Calculated properties

When Ge$_{2}$V$_{2}$O$_{7}$ [C2/c] is calculated with r²SCAN+U, the volume per atom is 13 Å³/atom.
When NdNi4Al6 [P-6m2] is calculated with r2SCAN, the crystallographic density D$_{x}$ is 5.53 g cm⁻³, the decomposition energy (negative if stable) is 52 meV/atom and the density of states at the Fermi energy is 0.49 per eV per atom.
We ran HSE06 on Cs2LiBiF6 [Fm-3m] and found that its calculated E$_{g}$^dir is 6.85 eV and its calculated SOC-corrected band gap is 4.96 eV.
We ran PBEsol+DMFT at 600 K with a fixed double counting, paramagnetic on beta1-NiZn [P4/mmm] (double counting: fixed, bands: pbesol, kelvin: 600) and found that its DMFT-calculated electronic gap of the paramagnet is 0.0 eV, its m*/m$_{DFT}$ from DMFT is 1.26, its DMFT-calculated electronic heat capacity coefficient per f.u. is 1.6 mJ/(mol K²), its largest long-lived local moment along one axis in paramagnetic DMFT is 0.04 Bohr magnetons and its maximum root-mean-square z component of the instantaneous local moment in DMFT is 0.91 Bohr magnetons.